Simulation summary

Q: What does r2SCAN give for cubic C (Fd-3m, #227) ((111)[11-2] shear with a fixed superimposed hydrostatic pressure of 4 GPa, other stresses relaxed to their hydrostatic values, stress and strain in excess of the hydrostatic preload)?
A: The C–C distance for the most elongated C–C neighbor pair under 0% shear strain is 1.536 Å, the C–C distance for the most elongated C–C neighbor pair under 1.4% shear strain is 1.542 Å, the C–C distance for the most elongated C–C neighbor pair under 3.5% shear strain is 1.550 Å, the C–C distance for the most elongated C–C neighbor pair under 7% shear strain is 1.564 Å, the C–C distance for the most elongated C–C neighbor pair under 10.5% shear strain is 1.578 Å and the C–C distance for the most elongated C–C neighbor pair under 14% shear strain is 1.592 Å.